amorphous mixed oxide of indium, gallium and zinc in the atomic proportions 2:1:3, Zn atom (bonded to 5 O; 2.54 Å from the defect) at interstitial H (charge -1; as a hydroxyl; nearest metals Zn at 2.3 Å, Zn at 2.4 Å, Zn at 2.5 Å, Zn at 2.6 Å and In at 2.8 Å)
functional: LAK on r2SCAN geometries
remark: such values missed their lab check; a learned potential made the glass; metals trap two of the electrons, and in HSE06 such forms are almost never as stable as charge +1; includes a lasting rearrangement of the glass
C_Q (e²qQ/h) of ⁶⁷Zn: 26.6 MHz

amorphous mixed oxide of indium, gallium and zinc in the atomic proportions 1:3:6, Zn atom (bonded to 4 O; 3.49 Å from the defect) at an O vacancy holding one H (charge +1; as H on metal; the missing O was bonded to 1 Ga and 2 Zn; nearest metals Zn at 1.8 Å, Ga at 1.8 Å, Ga at 2.8 Å, Zn at 2.9 Å and Zn at 3.4 Å)
functional: r²SCAN
remark: such values missed their lab check; a learned potential made the glass
C_Q (e²qQ/h) of ⁶⁷Zn: 24.4 MHz
EFG asymmetry parameter η: 0.59

Ga-Zn-O in the amorphous phase (Ga:Zn at. ratio 1:2), Zn atom (bonded to 4 O; 3.56 Å from the defect) at an O vacancy (charge +2; the missing O was bonded to 1 Ga and 3 Zn; nearest metals Ga at 1.8 Å, Zn at 2.2 Å, Zn at 2.3 Å, Zn at 2.3 Å and Zn at 3.1 Å)
functional: r²SCAN
remark: such values missed their lab check; a learned potential made the glass
C_Q (e²qQ/h) of ⁶⁷Zn: 38.7 MHz
EFG asymmetry parameter η: 0.30

amorphous InGaZnO4 (a-InGaZnO4), Zn atom (bonded to 4 O; 3.39 Å from the defect) at an O vacancy with one H 2.3 Å away (charge +1; as H on metal; the missing O was bonded to 1 In, 1 Ga and 2 Zn; the metals nearest to the vacant site are Ga at 2.0 Å, Zn at 2.2 Å, Zn at 2.4 Å, In at 3.0 Å and Ga at 3.1 Å)
functional: r²SCAN
remark: such values missed their lab check; a learned potential made the glass; the sign means little, as η is near 1
C_Q (e²qQ/h) of ⁶⁷Zn: 27.6 MHz
EFG asymmetry parameter η: 0.92

In-Zn-O in the amorphous phase (In:Zn at. ratio 1:2), Zn atom (bonded to 5 O; to 4 O without the defect; 2.72 Å from the defect) at interstitial H (charge -1; as a hydroxyl; nearest metals Zn at 2.4 Å, In at 2.5 Å, Zn at 2.6 Å, In at 2.7 Å and Zn at 2.7 Å)
functional: HSE06 on r2SCAN geometries
remark: such values missed their lab check; a learned potential made the glass; it may ionize in a larger cell; metals trap two of the electrons, and in HSE06 such forms are almost never as stable as charge +1
C_Q (e²qQ/h) of ⁶⁷Zn: 25.8 MHz

In-Zn-O in the amorphous phase (In:Zn at. ratio 1:3), Zn atom (bonded to 4 O; 3.14 Å from the defect) at an O vacancy with one H 3.4 Å away (charge -1; as H on metal; the missing O was bonded to 4 Zn; the metals nearest to the vacant site are In at 1.8 Å, Zn at 1.9 Å, Zn at 1.9 Å, Zn at 2.7 Å and Zn at 3.1 Å)
functional: HSE06 on r2SCAN geometries
remark: such values missed their lab check; a learned potential made the glass; it may ionize in a larger cell; metals trap two of the electrons, and in HSE06 such forms are almost never as stable as charge +1
C_Q (e²qQ/h) of ⁶⁷Zn: 10.7 MHz

amorphous Ga-Zn oxide (Ga:Zn = 2:1), Zn atom (bonded to 4 O; to 3 O without the defect; 3.71 Å from the defect) at an O vacancy (charge 0; the missing O was bonded to 2 Ga and 1 Zn; nearest metals Ga at 1.6 Å, Zn at 1.8 Å, Ga at 2.3 Å, Ga at 2.5 Å and Zn at 3.4 Å)
functional: LAK on r2SCAN geometries
remark: such values missed their lab check; a learned potential made the glass
C_Q (e²qQ/h) of ⁶⁷Zn: 30.8 MHz

In-Zn-O in the amorphous phase (In:Zn at. ratio 1:5), Zn atom (bonded to 4 O at 1.96 to 2.06 Å), melt-quench model no. 6, without defects
functional: r²SCAN
remark: such values missed their lab check; a learned potential made the glass
C_Q (e²qQ/h) of ⁶⁷Zn: 19.9 MHz
EFG asymmetry parameter η: 0.82

amorphous Ga-Zn oxide (Ga:Zn = 1:5), Zn atom (bonded to 4 O at 1.89 to 2.20 Å), defect-free, quenched sample 3
functional: r²SCAN
remark: such values missed their lab check; a learned potential made the glass; the sign means little, as η is near 1
C_Q (e²qQ/h) of ⁶⁷Zn: 27.7 MHz
EFG asymmetry parameter η: 0.90

Ga-Zn-O in the amorphous phase (Ga:Zn at. ratio 1:1), Zn atom (bonded to 4 O; 3.02 Å from the defect) at an O vacancy (charge 0; the missing O was bonded to 1 Ga and 3 Zn; nearest metals Zn at 1.6 Å, Ga at 1.6 Å, Zn at 1.8 Å, Ga at 3.0 Å and Zn at 3.0 Å)
functional: r²SCAN
remark: such values missed their lab check; a learned potential made the glass
C_Q (e²qQ/h) of ⁶⁷Zn: 23.5 MHz
EFG asymmetry parameter η: 0.67

amorphous In-Ga-Zn oxide (In:Ga:Zn = 5:1:3), Zn atom (bonded to 4 O; 2.97 Å from the defect) at an O vacancy holding one H (charge -1; as H on metal; the missing O was bonded to 2 In and 2 Zn; nearest metals In at 1.7 Å, In at 2.0 Å, Zn at 2.3 Å, Zn at 2.9 Å and Ga at 3.6 Å)
functional: LAK on r2SCAN geometries
remark: such values missed their lab check; a learned potential made the glass; it may ionize in a larger cell; metals trap two of the electrons, and in HSE06 such forms are almost never as stable as charge +1
C_Q (e²qQ/h) of ⁶⁷Zn: -24.9 MHz

amorphous mixed oxide of indium, gallium and zinc in the atomic proportions 5:1:6, Zn atom (bonded to 4 O at 1.91 to 2.03 Å), melt-quench model no. 6, without defects
functional: r²SCAN
remark: such values missed their lab check; a learned potential made the glass
C_Q (e²qQ/h) of ⁶⁷Zn: 30.2 MHz
EFG asymmetry parameter η: 0.52

amorphous mixed oxide of indium, gallium and zinc in the atomic proportions 2:3:1, Zn atom (bonded to 4 O; to 5 O without the defect; 2.37 Å from the defect) at an O vacancy (charge 0; the missing O was bonded to 2 In, 1 Ga and 1 Zn; nearest metals In at 1.9 Å, Ga at 2.2 Å, Zn at 2.4 Å, In at 2.8 Å and Ga at 3.5 Å)
functional: r²SCAN
remark: such values missed their lab check; a learned potential made the glass
C_Q (e²qQ/h) of ⁶⁷Zn: 32.0 MHz
EFG asymmetry parameter η: 0.52